First-principles data

[r2SCAN+rVV10] Dy3GaO6 (Cmc21) (remark: 4f moments left out): net moment = 0.00 μB/atom
[r2SCAN] Ba3InAs3 (Pnma, orthorhombic): net moment = 0.00 μB/atom
[r2SCAN] M-type LuTaO4 (C2/c): net moment = 0.00 μB/atom
[r2SCAN] La4Os6O19 (I23, cubic): net moment = 0.07 μB/atom